Simulation summary

## hexagonal RbZnBi intermetallic (space group P-6m2)
DFT (PBEsol) results
lowest optical-branch frequency at the BZ center (negative for an imaginary mode): 55.15 1/cm

## Zr3N2 (space group R-3m)
r2SCAN meta-GGA results
lowest optical-branch frequency at the BZ center (negative for an imaginary mode): 101.0 1/cm

## rhombohedral Sb<sub>2</sub>Te<sub>3</sub> (space group R-3m), +1.2% shear strain between [1-100] and [11-20]
r2SCAN+D3(BJ) results
lowest optical-branch frequency at the BZ center (negative for an imaginary mode): 47.31 1/cm

## rhombohedral Sc<sub>2</sub>PdAl<sub>3</sub> intermetallic (space group R-3m)
DFT (PBEsol) results
lowest optical-branch frequency at the BZ center (negative for an imaginary mode): 122.1 1/cm

## trigonal lithium bismuth chloride LiBiCl<sub>6</sub> (space group P312)
HSE06 hybrid DFT results
lowest optical-branch frequency at the BZ center (negative for an imaginary mode): -59.42 1/cm

## tetragonal HfZr<sub>2</sub>Cu intermetallic (space group P4/mmm), +1.6% biaxial strain in the (001) plane
PET-OMat-S (machine-learned potential) results
lowest optical-branch frequency at the BZ center (negative for an imaginary mode): 95.73 1/cm

## ScIn2AlN4 (space group Cmmm)
r2SCAN meta-GGA results
lowest optical-branch frequency at the BZ center (negative for an imaginary mode): 79.01 1/cm

## AuCd-type NbPt, +5.4% shear strain between [010] and [001]
HSE06 hybrid DFT results
lowest optical-branch frequency at the BZ center (negative for an imaginary mode): 85.87 1/cm

## tetragonal PtAg<sub>8</sub> intermetallic (space group I4/mmm)
GFN1-xTB (tight binding) results
lowest optical-branch frequency at the BZ center (negative for an imaginary mode): 77.79 1/cm

## rhombohedral tantalum niobium tungsten oxide Ta<sub>2</sub>NbWO<sub>6</sub> (space group R3)
r2SCAN meta-GGA results
lowest optical-branch frequency at the BZ center (negative for an imaginary mode): -69.00 1/cm

## tetragonal calcium platinum selenide Ca<sub>2</sub>PtSe (space group P4/mmm)
DFT (PBEsol) results
lowest optical-branch frequency at the BZ center (negative for an imaginary mode): 39.92 1/cm

## tetragonal Pt<sub>8</sub>Ga intermetallic (space group I4/mmm)
r2SCAN meta-GGA results
lowest optical-branch frequency at the BZ center (negative for an imaginary mode): 80.06 1/cm

## tetragonal CaLaRu<sub>2</sub>Sn<sub>2</sub> intermetallic (space group P4mm)
MACE-MPA-0 (machine-learned potential) results
lowest optical-branch frequency at the BZ center (negative for an imaginary mode): 73.02 1/cm

## HfTiLi (space group P4/nmm)
PET-OMAD-S (machine-learned potential) results
lowest optical-branch frequency at the BZ center (negative for an imaginary mode): 56.95 1/cm

## monoclinic K<sub>2</sub>Cd<sub>2</sub>OSe<sub>2</sub> (space group C2/m)
r2SCAN meta-GGA results
lowest optical-branch frequency at the BZ center (negative for an imaginary mode): 63.34 1/cm

## Ga2Sc2BN5 (space group Imm2)
MACE-MPA-0 (machine-learned potential) results
lowest optical-branch frequency at the BZ center (negative for an imaginary mode): -395.0 1/cm